Calculated properties

Task: estimate the HSE06 + spin-orbit coupling result for Cd0.0625Zn0.9375O/Mg0.375Zn0.625O on GaN(10−10).
Answer: electron barrier from the first layer into the second 0.628 eV, theoretical first layer's gap 2.294 eV and theoretical second layer's gap 3.327 eV

Task: estimate the dielectric-dependent PBE0 result for the 4H-SiC–a-P0.6Hf0.4O1.97N0.22 interface (remark: a learned potential made the glass).
Answer: theoretical insulator gap 7.649 eV